Simulation summary

crystal & symmetry & theory & result \\
\hline
B2 Na1 O6 Rb3 & #164 & r²SCAN & E above hull 74 meV per atom; cohesive energy per atom 4.72 eV atom⁻¹; crystal density 3.17 g/cm³ \\
Cl3 In1 Zn1 & #9 & r2SCAN+rVV10 & hole effective mass along the b axis 1.5 m_0; mh* along a 1.7 m_0; out-of-plane hole effective mass (⊥ ab) 16 m_0 \\